Within r2SCAN, Nb2FePtSn2 [I-42d] is found to have an elastic constant (C11) of 278 GPa, an elastic constant (C12) of 123 GPa, an elastic constant (C13) of 115 GPa, an elastic constant (C33) of 280 GPa, an elastic constant (C44) of 71.5 GPa and an elastic constant (C66) of 60.7 GPa.
BaGa4O7 [Pmn2_1] was studied in r2SCAN, where its spontaneous polarisation equals 78.5 μC/cm², its switching barrier upper bound equals 39.1 meV/atom, its polar well depth upper bound equals 22.6 meV/atom, its ideal switching field upper bound equals 20.4 MV/cm and its non-polar reference's energy above the crystal equals 22.6 meV/atom.
CaY4Si3O13 [P6_3] was studied in r2SCAN, where its strongest infrared line equals 948 cm-1, its strongest infrared line's intensity equals 4423 km/mol, its total infrared intensity equals 16085 km/mol and its highest polar longitudinal frequency equals 1031 cm-1.
InF4 [C2/m] was studied in r2SCAN+rVV10, where its vibrational free energy (50 K) equals 49 meV/atom, its vibrational free energy (100 K) equals 45 meV/atom, its vibrational free energy (200 K) equals 28 meV/atom, its vibrational free energy (298 K) equals 3 meV/atom, its vibrational free energy (600 K) equals -115 meV/atom and its vibrational free energy (1000 K) equals -328 meV/atom.
Within r2SCAN and r2SCAN+rVV10, MgCd3S4 [P-43m] is found to have a static permittivity of 8.1.
Within r2SCAN+SOC, hole-type charge carriers in SrGeOSe2 [P2_12_12_1] is found to have a Seebeck coefficient at 900 K (doping 1e+18 per cm³) of 721 μV/K, a Seebeck coefficient at 900 K (doping 1e+19 per cm³) of 523 μV/K, a Seebeck coefficient at 900 K (doping 1e+20 per cm³) of 329 μV/K and a Seebeck coefficient at 900 K (doping 1e+21 per cm³) of 158 μV/K.
MgAs2Te4 [R-3m] was studied in r2SCAN+rVV10, where its rms displacement at 298 K (Mg, c) equals 0.125 Å, its rms displacement at 298 K (Mg, perpendicular to c) equals 0.115 Å, its rms displacement at 298 K (As, c) equals 0.134 Å, its rms displacement at 298 K (As, perpendicular to c) equals 0.123 Å, its rms displacement at 298 K (Te, c) equals 0.116 Å and its rms displacement at 298 K (Te, perpendicular to c) equals 0.100 Å.
The Si 2p3/2 core level of Cu2ZnSiS4 [Pmn21] was studied in HSE06, where its binding energy from the valence band top equals 100.75 eV.